DFT results

[PET-OMat-S (machine-learned potential)] Cu9AuSn2 (P4/mmm), on the lattice of Pd9AuSn2: second-order elastic constant C44 = 16.72 GPa, VRH Poisson's ratio = 0.345, v_L (polycrystal) = 2.698 km s⁻¹, shear sound speed (polycrystalline) = 1.313 km s⁻¹, Θ_D (elastic) = 173.3 K
[MACE-MPA-0 (machine-learned potential)] hR3-CaSi2: second-order elastic constant C44 = 41.07 GPa, VRH Poisson's ratio = 0.242, v_L (polycrystal) = 7.373 km s⁻¹, shear sound speed (polycrystalline) = 4.304 km s⁻¹, Θ_D (elastic) = 507.3 K